| Compound | Symmetry | System | Functional | Mean outward shift of the defect site's first shell of neighbours [Å] | Largest shift of a host atom [Å] |
|---|---|---|---|---|---|
| MoWO₆ | P4mm | neutral vacant O site (Va_O) (next to 1 Mo), 32-atom cell | PBEsol | 0.472 | 0.472 |
| MgZn5O6 | R3 | neutral O vacancy (site 1 of 4), 24-atom cell | PBE | -0.148 | 0.270 |
| W₂TaN₃ | R32 | neutral vacant Ta site (Va_Ta), 24-atom cell | r2SCAN | 0.053 | 0.069 |
| Ti₂CO | R3̄m | neutral vacant Ti site (Va_Ti), 28-atom cell | PBEsol | 0.082 | 0.124 |
| MoSi₄C₅ | R3m | neutral C on the Si site (C_Si) (site 4 of 4), 40-atom cell | PBEsol | -0.223 | 0.367 |
| InGaAl2O6 | R3 | neutral O vacancy (3-fold site), 40-atom cell | PBE | -0.047 | 0.482 |
| BaTiTe2H2 | Pmm2 | neutral H vacancy (2-fold site), under +0.75% of biaxial strain in the (100) plane (on the ordered crystal's own axes), 24-atom cell | PBE | 0.310 | 0.312 |
| 4H-Ge | P6₃/mmc | neutral vacancy (Va_Ge) (site 1 of 2), 32-atom cell | r2SCAN | -0.160 | 0.357 |